Computed values

Cd<sub>2</sub>SeTe [R-3m] by PBEsol (remark: without LO-TO splitting) => highest-frequency Γ mode without LO–TO splitting 136 cm-1
ZnCd<sub>5</sub>SSe<sub>5</sub> [Pm] by SevenNet-l3i5 (machine-learned potential) (remark: without LO-TO splitting) => highest-frequency Γ mode without LO–TO splitting 248 cm-1
InScN<sub>2</sub> [P3m1] by PET-MAD-S 1.6 (machine-learned potential) (remark: without LO-TO splitting) => highest-frequency Γ mode without LO–TO splitting 557 cm-1
1T-HfSe<sub>2</sub> [P-3m1], -1.5% uniaxial deformation along [11-20] by LDA (remark: without LO-TO splitting) => highest-frequency Γ mode without LO–TO splitting 222 cm-1